First-principles data

Task: estimate the PBEsol result for the (11-20) surface of LaScPt2Ge2 (space group P-3m1) (8.7 Å film).
Answer: work function 4.15 eV

Task: estimate the optB86b-vdW result for the (11-20) surface of CoWP2 (space group P63/mmc) (4.9 Å film).
Answer: work function 5.03 eV

Q: What does TM give for the AlB2-type Ga2Ba(11-20) surface (t_film = 8.7 Å)?
A: The work function is 2.96 eV.

Task: estimate the HISS result for the Al5Cu2NiIr2(010) surface (space group Amm2, orthorhombic) (t_film = 8.3 Å).
Answer: work function 4.86 eV

Q: What does PBEsol give for the NiFe5Hf6(001) surface (space group Immm, orthorhombic) (t_film = 13.2 Å)?
A: The work function is 4.29 eV.

Task: estimate the PBEsol result for the Pb3Li8(110) surface (space group C2/m, monoclinic) (t_film = 4.0 Å).
Answer: work function 3.01 eV

Q: What does r2SCAN give for the Mo2VTi2(0001) surface (space group R-3m, rhombohedral) (t_film = 13.5 Å)?
A: The work function is 3.53 eV.

Task: estimate the PBEsol result for the SnAuSc(10-10) surface (space group P63mc, hexagonal) (t_film = 11.8 Å).
Answer: work function 4.64 eV

Task: estimate the r2SCAN+D3(BJ)-ATM result for the Al2Ag5(0001) surface (space group R-3m, rhombohedral) (t_film = 15.8 Å) (remark: doubtful).
Answer: work function 4.48 eV

Task: estimate the vdW-DF3-opt2 result for the (110) surface of Mo3Cr (space group P4/mmm) (4.3 Å film).
Answer: work function 4.75 eV

Task: estimate the HSE06 result for the MoTa(110) surface (space group I4/mmm, tetragonal) (t_film = 14.4 Å).
Answer: work function 4.00 eV

Q: What does r2SCAN+D3(BJ)-ATM give for a nanosheet of RuLi2Br6 (space group P-31m, trigonal) (number of layers: 2) (remark: doubtful: the run may have ended in a false, metastable or unconverged electronic or spin state)?
A: The work function is 6.48 eV.

Task: estimate the r2SCAN result for the GaPtCa(11-20) surface (space group P-6m2, hexagonal) (t_film = 8.6 Å).
Answer: work function 3.72 eV

Task: estimate the HSE06 result for the Ni2TiSc(110) surface (space group P4/mmm, tetragonal) (t_film = 8.5 Å).
Answer: work function 3.59 eV

Q: What does r2SCAN+D3(BJ) give for the (10-10) surface of Sc3As2S (space group P-3m1) (9.8 Å film)?
A: The work function is 3.93 eV.

Q: What does HSE03 give for the AuNbZr2(110) surface (space group P4/mmm, tetragonal) (t_film = 7.3 Å)?
A: The work function is 4.06 eV.

Task: estimate the rev-vdW-DF2 result for the (100) surface of SrAuZnSi2 (space group I-4m2) (4.3 Å film).
Answer: work function 3.78 eV

Task: estimate the HSEsol result for the MoW4Nb3(110) surface (space group P4mm, tetragonal) (t_film = 6.7 Å).
Answer: work function 4.80 eV

Q: What does v2-sregTM give for the Nb2HfCN2(110) surface (space group I4mm, tetragonal) (t_film = 8.9 Å)?
A: The work function is 3.01 eV.

Task: estimate the vdW-DF3-opt2 result for the NbTa4Ti2(010) surface (space group P-1, triclinic) (t_film = 18.3 Å).
Answer: work function 4.27 eV

Q: What does PBEsol give for the (100) surface of DyFe4Si2 (space group P42/mnm) (10.4 Å film)?
A: The work function is 4.56 eV.

Task: estimate the HSE06 result for the (001) surface of VGa2Al8 (space group P-1) (13.9 Å film).
Answer: work function 4.25 eV

Task: estimate the BEEF-vdW result for the InRh2Ba(10-10) surface (space group P63/mmc, hexagonal) (t_film = 12.0 Å).
Answer: work function 3.33 eV

Q: What does rev-vdW-DF2 give for the AgPtY(010) surface (space group Cmcm, orthorhombic) (t_film = 19.0 Å)?
A: The work function is 2.87 eV.